Calculations on CuAl8 (space group I4/mmm) with r2SCAN meta-GGA yield a formation energy of 0.0 eV per atom.
Calculations on orthorhombic CsCuPaSe<sub>3</sub> (space group Cmcm) with r²SCAN+rVV10 yield a formation energy of -1.4 eV per atom.